DFT results

crystal & symmetry & functional & remark & result \\
\hline
CrVO3 & R3c & Boltzmann equation in r2SCAN+U & without scattering by spins & ratio of κ_ph along the most conductive direction to that along the least conductive (300 K, Boltzmann equation, r²SCAN+U) 1.10; smallest principal value of the lattice thermal conductivity tensor at room temperature from the Boltzmann transport equation with r²SCAN+U 28.06 W/(m·K); r2SCAN+U BTE lattice thermal conductivity κ_lat at room temperature, averaged over x, y and z 29.00 W/(m·K); orientationally averaged lattice contribution to the thermal conductivity for a crystallite size of 50 nm at room temperature (DFT+U, r2SCAN functional) 13.0 W/(m·K) \\
Ti2VO4 & Fdd2 & Boltzmann equation in r2SCAN+U & without scattering by spins & ratio of κ_ph along the most conductive direction to that along the least conductive (300 K, Boltzmann equation, r²SCAN+U) 1.53; smallest principal value of the lattice thermal conductivity tensor at room temperature from the Boltzmann transport equation with r²SCAN+U 8.41 W/(m·K); mean phonon thermal conductivity κ_ph at room temperature calculated using r2SCAN with a Hubbard U correction 10.31 W/(m·K) \\
Dy2MnPdO6 & P21/c & Boltzmann equation in r2SCAN+U & without scattering by spins & ratio of κ_ph along the most conductive direction to that along the least conductive (300 K, Boltzmann equation, r²SCAN+U) 1.34; smallest principal value of the lattice thermal conductivity tensor at room temperature from the Boltzmann transport equation with r²SCAN+U 3.87 W/(m·K); r2SCAN+U BTE lattice thermal conductivity κ_lat at room temperature, averaged over x, y and z 4.60 W/(m·K) \\
triclinic SrCaCu(PO4)2 & P-1, #2 & Boltzmann equation in r2SCAN+U & without scattering by spins & ratio of κ_ph along the most conductive direction to that along the least conductive (300 K, Boltzmann equation, r²SCAN+U) 1.49; smallest principal value of the lattice thermal conductivity tensor at room temperature from the Boltzmann transport equation with r²SCAN+U 2.02 W/(m·K); mean phonon thermal conductivity κ_ph at room temperature calculated using r2SCAN with a Hubbard U correction 2.49 W/(m·K) \\